DFT (r2SCAN) run on O4PtV in #65 finished: magnetic moment = 0.00 μB/atom
DFT (r2SCAN) run on B2 thorium monotelluride finished: magnetic moment = 0.00 μB/atom
DFT (r2SCAN) run on CaGe2Ni2 in #139 finished: magnetic moment = 0.00 μB/atom
DFT (r2SCAN) run on MoN3Y in #161 finished: magnetic moment = 0.00 μB/atom